Calculated properties

According to r2SCAN+D3(BJ), Sn3SSe5 [P31m] has an electron effective mass m* of 0.34 m₀.

At the r2SCAN+rVV10 level, GeBiSbTe4 [C2/m] shows an electron effective mass m* of 0.11 m₀.

According to SCAN+rVV10, AcAt3 [P63/m] has an electron effective mass m* of 0.73 m₀.

According to r²SCAN, Sn2LaBi3Pb2O12 [R3] has an electron effective mass m* of 1.12 m₀.

At the LDA level, Hf2SSe3 [Pmn21] shows an electron effective mass m* of 0.49 m₀.

According to HSEsol, CsK2CdF5 [Immm] has an electron effective mass m* of 0.52 m₀.

At the r2SCAN+D3(BJ) level, La2SnI2 [P-3m1] shows an electron effective mass m* of 0.33 m₀.

At the mBJ level, Mg2AlGa3S4Se4 [P1] shows an electron effective mass m* of 0.34 m₀.

At the SOGGA level, WMo2S4Te2 [Cm] shows an electron effective mass m* of 0.57 m₀.

At the PBEsol+D3(BJ) level, Zn2Si2PSbAs2 [C2] shows an electron effective mass m* of 0.19 m₀.

At the rVV10 level, Ge8S3Se3Te2 [Cm] (remark: doubtful) shows an electron effective mass m* of 0.28 m₀.

At the r2SCAN+D3(BJ) level, ZrTiSnS6 [R3] shows an electron effective mass m* of 0.77 m₀.

At the r2SCAN+D3(BJ) level, Au2AsPO8 [C2] shows an electron effective mass m* of 2.68 m₀.

At the TASK level, BaCaMgMoO6 [F-43m] shows an electron effective mass m* of 1.18 m₀.

At the GGA-PBEsol level, Na3Ca3Sb2Bi [P-62m] shows an electron effective mass m* of 0.12 m₀.

At the r2SCAN+D3(BJ)-ATM level, a sheet of AlPSiS [P3m1] (1 layer) shows an electron effective mass m* of 0.74 m₀.